Relaxed structures from a DFT study of interstitial Zn at the Ga core of the perfect 60° dislocation in GaAs (F-43m)

They can include metastable forms and reference structures, such as a clean host or a free molecule. Learned potentials proposed many of the starting structures, and made any amorphous part.

The defect in the dipole's cell (As288Ga288Zn), relaxed in r2SCAN:
577
Lattice="18.9511 -19.7375 -0.8986 22.6495 19.7375 0.508 0 0 16.0337" pbc="T T T"
As 24.782 -0.442 -0.21
Ga 27.006 0.468 -0.224
As 23.001 -3.715 0.021
Ga 18.329 -2.881 0.002
Ga 25.303 -2.874 0.033
Ga 23.172 -6.176 0.146
As 16.094 -3.757 0.086
As 20.651 -16.856 0.205
Ga 23.029 -16.022 0.203
As 23.19 -13.555 0.234
As 25.605 -10.27 0.233
Ga 20.922 -9.454 0.222
As 20.866 -6.995 0.165
As 27.956 -6.91 0.216
Ga 16.261 -6.198 0.222
As 30.345 -3.397 0.211
Ga 16.123 -16.033 0.256
As 16.274 -13.581 0.319
Ga 25.553 -12.762 0.252
Ga 18.578 -12.74 0.26
As 18.619 -10.286 0.264
Ga 27.951 -9.432 0.275
Ga 30.298 -5.97 0.285
Ga 14.06 -9.487 0.381
As 14.005 -7.064 0.387
Ga 11.641 -3.021 0.414
As 11.135 -0.646 0.385
As 11.776 -10.3 0.504
Ga 32.923 -2.703 0.479
Ga 9.469 -6.372 0.617
As 7.157 -7.051 0.72
As 9.467 -3.989 0.741
As 40.45 -0.436 0.659
As 33.597 -0.296 0.652
Ga 35.977 0.436 0.662
As 36.465 2.866 0.821
Ga 5.168 -2.855 0.872
Ga 1.213 0.445 1.043
Ga 32.102 3.936 1
As 32.117 6.332 1.045
Ga 34.429 7.03 0.951
As 5.709 -0.439 1.07
Ga 8.134 0.331 1.066
As 8.821 2.745 1.138
As 29.868 3.085 1.178
Ga 27.558 7.065 1.227
As 27.517 9.488 1.25
Ga 29.807 10.279 1.159
Ga 11.354 3.452 1.268
As 11.312 6.005 1.253
Ga 13.646 6.927 1.331
As 13.652 9.45 1.28
Ga 15.998 10.274 1.35
Ga 25.328 13.59 1.338
Ga 25.433 3.738 1.418
As 18.399 6.154 1.413
As 25.306 6.185 1.354
Ga 20.705 6.984 1.408
As 20.664 9.446 1.377
Ga 22.968 10.284 1.35
As 23.023 12.741 1.377
As 16.061 12.762 1.352
Ga 18.422 13.558 1.393
As 25.501 16.043 1.416
As 14.441 -0.545 1.548
As 16.247 2.836 1.469
As 23.197 2.86 1.516
Ga 18.548 3.688 1.5
As 18.625 16.022 1.452
Ga 21.001 16.867 1.459
Ga 16.668 0.386 1.675
As 21.344 -0.444 1.765
Ga 23.596 0.42 1.758
Ga 30.258 0.729 1.776
As 28.145 -0.36 1.886
As 19.509 -3.72 2.029
Ga 21.783 -2.884 1.995
As 26.583 -3.667 2.078
Ga 14.928 -2.931 2.073
Ga 28.912 -2.743 2.134
As 17.201 -16.881 2.248
Ga 19.537 -16.021 2.215
Ga 22.036 -12.734 2.239
As 22.087 -10.27 2.229
Ga 24.416 -9.456 2.227
As 17.412 -7.018 2.227
As 24.377 -6.983 2.167
Ga 19.69 -6.175 2.161
Ga 26.701 -6.14 2.195
As 19.707 -13.564 2.257
Ga 15.169 -12.738 2.336
As 29.115 -10.313 2.298
Ga 17.475 -9.464 2.273
As 31.472 -6.877 2.315
As 15.19 -10.302 2.369
Ga 12.865 -6.269 2.408
Ga 33.85 -6.113 2.448
As 12.746 -3.856 2.397
Ga 10.632 -9.527 2.531
As 34.018 -3.628 2.499
As 10.608 -7.128 2.592
Ga 36.456 -2.858 2.562
Ga 6.071 -6.209 2.749
As 36.997 -0.433 2.674
Ga 39.37 0.422 2.669
Ga 32.509 0.686 2.674
As 6.157 -3.777 2.85
Ga 8.46 -3.096 2.788
Ga 35.436 3.769 2.843
As 35.528 6.195 2.93
As 2.275 -0.412 3.045
As 33.147 3.041 2.958
As 9.05 -0.728 3.091
Ga 4.652 0.439 3.074
As 5.206 2.866 3.104
Ga 7.653 3.623 3.137
Ga 30.983 7.102 3.075
As 30.959 9.506 3.136
Ga 28.734 3.901 3.177
As 7.758 6.115 3.162
As 28.701 6.309 3.223
Ga 10.136 6.894 3.236
As 12.665 2.706 3.311
As 24.108 9.456 3.345
Ga 12.482 10.327 3.262
Ga 26.392 10.298 3.274
As 26.423 12.736 3.322
Ga 13.144 0.234 3.43
As 26.568 2.921 3.444
Ga 14.984 3.638 3.429
As 14.873 6.125 3.359
As 21.877 6.161 3.417
Ga 17.201 6.969 3.402
Ga 24.156 7.007 3.362
As 17.174 9.447 3.363
Ga 19.503 10.267 3.381
As 19.567 12.733 3.396
Ga 21.896 13.567 3.39
Ga 24.431 16.894 3.435
As 19.758 2.859 3.532
Ga 22.031 3.705 3.506
As 22.095 16.025 3.456
As 17.889 -0.447 3.73
Ga 20.146 0.411 3.729
As 24.761 -0.436 3.825
Ga 26.962 0.508 3.801
As 23 -3.713 4.03
Ga 18.329 -2.881 4.012
Ga 25.302 -2.868 4.036
As 16.094 -3.756 4.096
As 20.645 -16.858 4.212
Ga 23.025 -16.024 4.212
As 23.187 -13.557 4.242
As 25.603 -10.274 4.241
Ga 20.92 -9.455 4.23
As 20.864 -6.995 4.174
As 27.951 -6.918 4.221
Ga 16.262 -6.196 4.231
Ga 23.17 -6.175 4.154
As 30.323 -3.426 4.199
Ga 16.116 -16.037 4.263
As 16.269 -13.583 4.326
Ga 25.551 -12.764 4.261
Ga 18.574 -12.742 4.268
As 18.616 -10.287 4.272
Ga 27.948 -9.436 4.283
Ga 30.29 -5.98 4.286
Ga 14.063 -9.483 4.388
As 14.006 -7.061 4.395
Ga 11.643 -3.022 4.422
As 11.137 -0.647 4.393
As 11.78 -10.293 4.512
Ga 32.868 -2.727 4.491
Ga 9.471 -6.372 4.624
As 7.159 -7.053 4.727
As 9.469 -3.99 4.749
As 40.426 -0.434 4.672
As 33.489 -0.309 4.67
Ga 35.9 0.442 4.668
As 36.454 2.864 4.826
Ga 5.171 -2.855 4.878
Ga 32.129 3.96 4.991
Ga 34.437 7.038 4.955
As 5.716 -0.44 5.076
Ga 8.139 0.331 5.072
Ga 1.2 0.445 5.055
As 8.823 2.746 5.146
As 32.126 6.35 5.054
As 29.884 3.133 5.158
Ga 29.811 10.276 5.164
Ga 11.355 3.453 5.276
As 11.312 6.005 5.261
Ga 13.647 6.927 5.338
Ga 27.558 7.07 5.252
As 13.652 9.45 5.286
As 27.519 9.492 5.266
Ga 25.329 13.591 5.339
Ga 25.429 3.754 5.437
As 18.399 6.153 5.42
As 25.304 6.196 5.369
Ga 20.705 6.984 5.415
As 20.664 9.445 5.383
Ga 15.996 10.278 5.357
Ga 22.968 10.282 5.356
As 23.025 12.738 5.382
As 16.057 12.768 5.359
Ga 18.419 13.561 5.403
As 25.504 16.042 5.419
As 16.247 2.836 5.479
As 23.198 2.864 5.533
Ga 18.549 3.688 5.51
As 18.617 16.026 5.464
Ga 20.993 16.867 5.47
As 14.443 -0.544 5.558
Ga 16.67 0.387 5.687
As 21.337 -0.442 5.785
As 28.248 -0.355 5.812
Ga 23.584 0.425 5.782
As 19.511 -3.718 6.04
Ga 21.785 -2.882 6.006
Ga 30.246 0.91 6.003
As 26.592 -3.655 6.082
Ga 14.929 -2.93 6.082
Ga 28.935 -2.767 6.133
Ga 19.534 -16.021 6.223
Ga 22.036 -12.733 6.247
As 22.088 -10.268 6.237
Ga 24.418 -9.452 6.235
As 17.414 -7.015 6.236
As 24.382 -6.977 6.174
Ga 19.692 -6.172 6.17
Ga 26.707 -6.135 6.2
As 17.194 -16.882 6.256
As 19.705 -13.563 6.265
Ga 15.176 -12.731 6.345
As 29.114 -10.315 6.306
Ga 17.478 -9.461 6.281
As 31.469 -6.883 6.318
As 15.194 -10.297 6.378
Ga 12.867 -6.267 6.417
As 12.747 -3.854 6.406
Ga 10.635 -9.524 6.54
Ga 33.846 -6.115 6.459
As 34 -3.626 6.508
As 10.61 -7.125 6.601
Ga 36.438 -2.858 6.571
As 36.935 -0.424 6.683
Ga 39.337 0.425 6.679
Ga 32.539 0.725 6.718
Ga 6.072 -6.206 6.754
Ga 8.461 -3.094 6.795
Ga 35.456 3.787 6.85
As 6.158 -3.775 6.857
As 35.534 6.209 6.94
As 2.285 -0.416 7.042
As 33.168 3.073 6.963
As 9.05 -0.727 7.099
Ga 4.66 0.438 7.077
As 5.208 2.866 7.111
Ga 7.654 3.622 7.144
Ga 30.992 7.111 7.084
As 30.961 9.513 7.146
Ga 28.763 3.891 7.194
As 7.758 6.114 7.17
As 28.715 6.303 7.243
Ga 10.136 6.893 7.245
As 12.664 2.707 7.319
Ga 12.482 10.323 7.27
Ga 26.385 10.318 7.277
As 26.421 12.75 7.328
Ga 13.143 0.236 7.438
As 26.591 2.922 7.448
Ga 14.982 3.639 7.438
As 14.873 6.125 7.367
As 21.873 6.164 7.427
Ga 17.2 6.968 7.409
Ga 24.15 7.015 7.373
As 17.175 9.445 7.368
As 24.106 9.463 7.355
Ga 19.504 10.264 7.387
As 19.57 12.729 7.4
Ga 21.9 13.564 7.396
Ga 24.436 16.889 7.44
As 19.759 2.861 7.544
Ga 22.031 3.709 7.518
As 22.101 16.021 7.457
As 17.89 -0.444 7.744
Ga 20.148 0.415 7.747
As 24.821 -0.427 7.819
Ga 27.04 0.511 7.765
As 23.011 -3.705 8.039
Ga 18.331 -2.878 8.022
Ga 25.317 -2.864 8.045
As 16.096 -3.753 8.105
As 20.649 -16.856 8.217
Ga 23.028 -16.022 8.218
As 23.188 -13.556 8.25
As 25.603 -10.273 8.25
Ga 20.924 -9.45 8.239
As 20.87 -6.989 8.182
As 27.95 -6.919 8.229
Ga 16.264 -6.194 8.24
Ga 23.176 -6.168 8.163
As 30.318 -3.441 8.214
Ga 16.125 -16.032 8.275
As 16.272 -13.579 8.336
Ga 25.552 -12.764 8.268
Ga 18.578 -12.738 8.277
As 18.62 -10.283 8.281
Ga 27.948 -9.438 8.291
Ga 30.291 -5.997 8.294
Ga 14.067 -9.48 8.398
As 14.009 -7.058 8.404
Ga 11.643 -3.019 8.431
As 11.136 -0.645 8.402
As 11.783 -10.288 8.522
Ga 32.839 -2.75 8.507
Ga 9.472 -6.368 8.633
As 7.159 -7.045 8.735
As 40.45 -0.439 8.651
As 33.42 -0.308 8.725
Ga 35.887 0.461 8.708
As 9.469 -3.986 8.758
As 36.456 2.876 8.841
Ga 5.172 -2.856 8.887
Ga 1.216 0.444 9.047
Ga 32.152 3.971 8.999
Ga 34.443 7.044 8.967
As 5.715 -0.44 9.084
Ga 8.138 0.331 9.081
As 32.13 6.36 9.068
As 8.822 2.745 9.154
As 29.922 3.116 9.196
Ga 27.546 7.102 9.241
Ga 29.81 10.286 9.17
Ga 11.354 3.452 9.284
As 11.311 6.004 9.27
Ga 13.646 6.926 9.347
As 13.652 9.448 9.294
As 27.513 9.516 9.264
Ga 25.444 3.754 9.445
As 18.398 6.156 9.429
As 25.306 6.198 9.372
Ga 20.703 6.986 9.425
As 20.664 9.446 9.393
Ga 15.998 10.27 9.363
Ga 22.968 10.284 9.367
As 23.025 12.74 9.392
As 16.062 12.757 9.361
Ga 18.423 13.554 9.405
Ga 25.329 13.591 9.352
As 25.504 16.042 9.43
As 16.245 2.838 9.487
As 23.211 2.867 9.539
Ga 18.546 3.69 9.518
As 18.626 16.018 9.456
Ga 21.002 16.863 9.47
As 14.438 -0.542 9.566
Ga 16.664 0.389 9.695
As 21.371 -0.433 9.79
As 28.286 -0.355 9.826
Ga 23.631 0.431 9.784
As 19.518 -3.712 10.048
Ga 21.794 -2.876 10.015
As 26.604 -3.648 10.095
Ga 14.929 -2.928 10.091
Ga 19.545 -16.017 10.23
As 22.091 -10.264 10.245
Ga 24.421 -9.448 10.244
As 17.419 -7.01 10.244
As 24.387 -6.971 10.183
Ga 19.696 -6.167 10.178
Ga 26.714 -6.131 10.211
Ga 28.953 -2.777 10.163
Ga 30.228 0.951 10.229
As 17.209 -16.877 10.263
As 19.711 -13.56 10.274
Ga 22.04 -12.73 10.255
As 29.114 -10.315 10.314
Ga 17.482 -9.456 10.29
As 31.472 -6.885 10.328
Ga 15.182 -12.725 10.356
As 15.198 -10.292 10.387
Ga 12.868 -6.263 10.426
As 12.747 -3.851 10.415
Ga 10.639 -9.516 10.549
Ga 33.854 -6.132 10.459
As 34.024 -3.65 10.493
As 10.612 -7.119 10.61
Ga 36.465 -2.868 10.567
As 37.025 -0.441 10.646
Ga 39.395 0.425 10.659
Ga 6.071 -6.207 10.766
Ga 8.459 -3.095 10.805
Ga 32.652 0.761 10.835
As 6.157 -3.776 10.867
Ga 35.481 3.797 10.872
As 2.281 -0.413 11.049
As 33.179 3.122 10.992
As 35.539 6.218 10.953
As 9.048 -0.727 11.109
Ga 4.657 0.438 11.085
As 5.207 2.866 11.118
Ga 30.99 7.132 11.092
Ga 7.654 3.622 11.152
Ga 28.779 3.978 11.203
As 7.758 6.115 11.179
As 28.701 6.368 11.228
As 30.964 9.53 11.153
As 12.663 2.707 11.328
Ga 10.136 6.892 11.253
Ga 12.483 10.321 11.279
Ga 26.388 10.31 11.293
As 26.422 12.745 11.341
Ga 13.141 0.235 11.447
Ga 14.981 3.639 11.446
As 14.872 6.126 11.376
As 21.875 6.164 11.434
Ga 17.2 6.968 11.419
Ga 24.154 7.011 11.382
As 17.174 9.445 11.378
As 24.107 9.46 11.364
Ga 19.504 10.264 11.396
As 19.569 12.73 11.408
Ga 21.899 13.566 11.406
Ga 24.436 16.892 11.448
As 19.759 2.862 11.547
As 26.62 2.948 11.452
Ga 22.032 3.708 11.523
As 22.101 16.023 11.466
As 17.891 -0.444 11.744
Ga 20.149 0.415 11.743
As 24.849 -0.417 11.844
Ga 27.067 0.537 11.776
As 23.02 -3.697 12.048
Ga 18.331 -2.878 12.028
As 16.096 -3.753 12.112
Ga 25.329 -2.86 12.061
As 20.651 -16.856 12.227
Ga 23.03 -16.022 12.227
Ga 20.927 -9.446 12.248
As 20.874 -6.985 12.191
As 27.956 -6.913 12.24
Ga 16.265 -6.193 12.248
Ga 23.181 -6.163 12.172
As 30.341 -3.427 12.235
Ga 16.141 -16.026 12.285
As 16.28 -13.574 12.345
As 23.19 -13.555 12.259
Ga 25.554 -12.762 12.277
Ga 18.584 -12.735 12.286
As 18.623 -10.28 12.289
As 25.605 -10.27 12.258
Ga 27.951 -9.435 12.3
Ga 30.301 -5.989 12.304
Ga 14.068 -9.477 12.407
As 14.009 -7.056 12.413
Ga 11.642 -3.02 12.44
As 11.134 -0.645 12.412
As 11.784 -10.283 12.531
Ga 32.902 -2.776 12.497
Ga 9.47 -6.37 12.642
As 7.157 -7.049 12.746
As 33.695 -0.381 12.671
As 40.45 -0.435 12.665
Ga 36.059 0.448 12.678
As 9.467 -3.988 12.768
Ga 5.169 -2.855 12.897
Zn 30.552 0.818 12.938
As 36.482 2.879 12.853
Ga 32.112 4.007 13.017
Ga 34.444 7.051 12.98
As 5.711 -0.439 13.094
Ga 8.135 0.331 13.091
Ga 1.215 0.445 13.059
As 32.126 6.387 13.077
As 8.821 2.745 13.163
As 29.892 3.129 13.153
Ga 29.809 10.281 13.184
Ga 11.354 3.452 13.293
As 11.311 6.005 13.279
Ga 27.552 7.083 13.269
As 13.652 9.45 13.306
As 27.515 9.501 13.283
As 18.398 6.155 13.437
As 25.305 6.191 13.382
Ga 13.646 6.927 13.357
Ga 20.704 6.985 13.433
As 20.664 9.446 13.401
Ga 15.998 10.272 13.374
Ga 22.968 10.284 13.376
As 23.024 12.74 13.401
As 16.061 12.759 13.373
Ga 18.423 13.555 13.415
Ga 25.328 13.592 13.361
As 25.502 16.044 13.439
As 16.245 2.836 13.494
As 23.205 2.866 13.541
Ga 18.547 3.689 13.525
Ga 25.443 3.745 13.452
As 18.63 16.019 13.468
Ga 21.005 16.867 13.479
As 14.44 -0.544 13.573
Ga 16.668 0.387 13.7
As 21.35 -0.44 13.785
Ga 23.601 0.428 13.783
As 28.382 -0.33 13.892
Ga 21.788 -2.88 14.02
As 19.513 -3.716 14.054
As 26.601 -3.651 14.109
Ga 14.927 -2.93 14.098
Ga 19.546 -16.018 14.241
As 24.386 -6.973 14.192
Ga 19.693 -6.171 14.186
Ga 26.713 -6.131 14.221
Ga 28.943 -2.767 14.172
As 17.214 -16.878 14.276
As 19.712 -13.56 14.283
Ga 22.041 -12.73 14.264
As 22.091 -10.265 14.254
As 29.115 -10.313 14.324
Ga 17.479 -9.461 14.299
Ga 24.421 -9.449 14.252
As 17.416 -7.015 14.252
As 31.472 -6.875 14.343
Ga 15.176 -12.733 14.364
As 15.194 -10.298 14.395
Ga 12.865 -6.268 14.435
As 12.745 -3.855 14.423
Ga 33.854 -6.125 14.475
As 34.031 -3.642 14.52
Ga 10.631 -9.525 14.559
As 10.608 -7.127 14.619
Ga 36.473 -2.864 14.579
Ga 32.729 0.705 14.619
As 37.043 -0.442 14.692
Ga 39.402 0.423 14.688
Ga 6.07 -6.207 14.775
Ga 8.458 -3.095 14.814
As 6.155 -3.775 14.876
Ga 35.448 3.778 14.877
As 33.146 3.081 14.972
As 35.533 6.203 14.959
As 9.047 -0.727 15.118
As 2.278 -0.413 15.063
Ga 4.654 0.438 15.096
As 5.207 2.866 15.128
Ga 30.976 7.111 15.11
Ga 7.653 3.623 15.162
Ga 28.767 3.854 15.216
As 7.758 6.115 15.187
As 28.708 6.277 15.238
As 30.956 9.513 15.167
As 12.664 2.706 15.336
Ga 10.136 6.894 15.262
Ga 12.482 10.326 15.29
Ga 26.387 10.311 15.302
As 26.42 12.746 15.35
Ga 30.401 0.221 15.381
As 14.873 6.125 15.385
As 21.875 6.162 15.443
Ga 17.201 6.968 15.428
Ga 24.154 7.009 15.39
As 17.175 9.446 15.388
As 24.106 9.459 15.372
Ga 19.504 10.265 15.406
As 19.568 12.731 15.419
Ga 21.898 13.567 15.415
Ga 13.142 0.235 15.455
As 26.586 2.894 15.458
Ga 14.982 3.638 15.454
Ga 22.03 3.706 15.529
As 22.098 16.025 15.477
Ga 24.434 16.892 15.459
As 19.757 2.859 15.554
Ga 20.148 0.412 15.75
As 17.89 -0.446 15.752
